Simulation summary

Compound & Case & Functional & Remark & Energy of the final state relative to the neutral dangling bond alone, H2 in the gas and an electron at the conduction edge of Si0.75Ge0.25 [eV] \\
\hline
SiO₂ on Si₀.₇₅Ge₀.₂₅(001) coherently strained to Si & Si dangling bond (backed by two Si and one Ge, a model of the Pb1 centre) near the interface, 1.0 Å into the Si0.75Ge0.25 from interface 1, total charge -1, reaction: Si-H + H in a bond of the channel → bare Si + H2 & r²SCAN & one path at one site in one model; the bonds that change differ from those named; the products have a lower arrangement; the same calculation in HSE06 missed its lab check & 0.14 \\